Calculated properties

r2SCAN+U gives BaZnFeF7 (P21/c) (remark: the magnetic order is undecided) a largest site-resolved magnetic moment of 4.04 Bohr magnetons, a saturation magnetisation μ_0M_s of 0.00 T and an energetic preference for ferromagnetism over the lowest-lying alternative ordering of -1 meV per magnetic atom.

r2SCAN+DMFT at 600 K with a fixed double counting, paramagnetic gives Ti$_4$Mo (No. 87) (double counting: fixed, bands: r2scan, kelvin: 600) a DMFT bandgap E$_g$ in the PM phase of 0.0 eV, a m*/m$_{band}$ (DMFT) of 1.16, a largest dynamically screened local magnetic moment along a single axis in the paramagnetic phase (DMFT) of 0.17 Bohr magnetons and a maximum DMFT instantaneous local moment √⟨m_z²⟩ of 1.69 Bohr magnetons.

r2SCAN+rVV10 gives SiSe (No. 138) a calculated density of 3.34 g cm⁻³, a signed distance to the hull of all other phases (positive above) of 23 meV atom⁻¹ and an E$_{coh}$ per atom of 4.11 eV/atom.

DFT-r2SCAN predicts that MnTh$_2$N$_4$ (No. 139) has a net magnetization of 0.00 Bohr magnetons per atom.

r2SCAN+U gives MgZrO$_3$ (No. 161) a calculated density of 4.73 g cm⁻³.

DFT-PBEsol predicts that YMnB$_2$ (No. 62) has an E$_f$ of -0.49 eV/atom.

DFT-r2SCAN predicts that Sc$_2$Re (No. 12) has a computed band-gap energy of 0.00 eV.

DFT-r2SCAN predicts that Nb$_6$Si (No. 12) has a cell volume per atom of 17.4 A^3/atom.

HSE06 with spin-orbit coupling predicts that GeTeSe (P21/m) has an E$_g$,dir − E$_g$ (HSE06+SOC) of 0.03 eV, a decrease in the HSE06 bandgap on including SOC of -0.22 eV and a non-SOC HSE06 bandgap of 0.00 eV.

In experiments on CuO (tenorite, C2/c), the formation enthalpy is -157.3 kJ/mol (298 K). r2SCAN+U predicts that CuO (No. 180) has an E$_f$ of -0.73 eV/atom.

r2SCAN+rVV10 gives Si$_2$Bi$_2$Se (No. 147) a calculated density of 6.62 g cm⁻³, a signed distance to the hull of all other phases (positive above) of 74 meV atom⁻¹, an E$_{coh}$ per atom of 3.57 eV/atom and a density of states at the Fermi energy of 0.09 per eV per atom.

DFT-r2SCAN gives ScFeIr2 (Fm-3m) a cell volume per atom of 15.0 A^3/atom.

DFT-r2SCAN predicts that CoPd$_3$Se$_4$ (No. 84) has a shear modulus of 22 GPa and an E of 61 GPa.

the learned potential PET-MAD, at its own relaxed structure and not DFT's gives TaAu (No. 129) a mean atomic volume of the MLFF-optimized structure of 17.55 A^3/atom, an E$_f$ (MLIP energies, MLIP-relaxed geometries) of -0.136 eV/atom and an energy relative to competing phases from a machine-learning potential at its own optimized geometries of 9 meV atom⁻¹.

DFT-r2SCAN predicts that WMoCr$_2$C$_4$ (No. 166) has a computed band-gap energy of 0.00 eV.

DFT-r2SCAN gives Zr$_6$CoIn$_2$ (No. 189) an E$_f$ of -0.30 eV/atom.